We ran r²SCAN on monoclinic Mg₂ZnGa₃ (space group Cm) and found that its colour CIELAB (L*) is 87, its colour CIELAB (a*) is -1, its colour CIELAB (b*) is -3 and its colour CIELAB (C*) is 3.